Calculated properties

formula  symmetry  case  method  work function [eV]
CrTi2MoN4  P3m1  (11-20) surface, 4.2 Å film  DFT-PBEsol  3.71